Calculated properties

crystal; functional; remark; result
H_O in a-InGaZnO4 (cooling rate 270 K/ps); HSE; "a learned potential made the glass; not checked against measurements; in r2SCAN it would probably ionise first at some sites"; "σ over sites of the lowest single-hop barrier for metal-bonded H to hydroxyl, charge +1 0.27 eV; standard deviation over sites of the lowest single-hop migration barrier for H moving between metal atoms, charge state +1 0.57 eV"
an O vacancy holding one H in amorphous Ga-Zn oxide (Ga:Zn = 1:2); HSE06 (relaxed in HSE06); "a learned potential made the glass; not checked against measurements"; "σ over sites of the lowest single-hop barrier for metal-bonded H to hydroxyl, charge +1 0.23 eV; standard deviation over sites of the lowest single-hop migration barrier for H moving between metal atoms, charge state +1 0.72 eV"
H interstitial in amorphous In-Ga-Zn-O (In:Ga:Zn = 3:1:1); HISS; "a learned potential made the glass; not checked against measurements; only 6 of 32 sites gave a value; a larger cell would probably lower r2SCAN's barrier at most sites"; σ over sites of the lowest single-hop barrier for metal-bonded H to hydroxyl, charge -1 0.26 eV
substitutional hydrogen on an oxygen site, H_O, in amorphous indium gallium zinc oxide (In:Ga:Zn = 2:1:2); HISS; "a learned potential made the glass; not checked against measurements; in r2SCAN it would probably ionise first at some sites"; σ over sites of the lowest single-hop barrier for metal-bonded H to hydroxyl, charge +1 0.39 eV
two H sitting in one O vacancy of amorphous In-Ga oxide having In:Ga = 2:1; HSE06 (relaxed in HSE06); "a learned potential made the glass; not checked against measurements; in r2SCAN it would probably ionise first at most sites"; standard deviation over sites of the lowest single-hop migration barrier for H moving between metal atoms, charge state 0 0.50 eV
interstitial H in amorphous In-Ga-Zn oxide (In:Ga:Zn = 4:1:1); DD-PBE0; "a learned potential made the glass; not checked against measurements; in r2SCAN it would probably ionise first at some sites"; standard deviation over sites of the lowest single-hop migration barrier for H moving between metal atoms, charge state -1 0.37 eV
interstitial H in amorphous In-Ga-Zn oxide (In:Ga:Zn = 1:2:1); HISS; "a learned potential made the glass; not checked against measurements; only 14 of 32 sites gave a value; in r2SCAN it would probably ionise first at some sites; a larger cell would probably lower r2SCAN's barrier at some sites"; σ over sites of the lowest single-hop barrier for metal-bonded H to hydroxyl, charge -1 0.37 eV
H interstitial in amorphous In-Ga-Zn-O (In:Ga:Zn = 4:2:3); HSE; "a learned potential made the glass; not checked against measurements"; standard deviation across sites of the minimum activation energy for a single proton jump to another O, in the +1 charge state 0.28 eV
single H substituting for one O in amorphous Ga–Zn oxide of composition Ga:Zn = 1:5; HSE06 (relaxed in HSE06); "a learned potential made the glass; not checked against measurements"; "σ over sites of the lowest single-hop barrier for metal-bonded H to hydroxyl, charge +1 0.25 eV; standard deviation over sites of the lowest single-hop migration barrier for H moving between metal atoms, charge state +1 0.62 eV"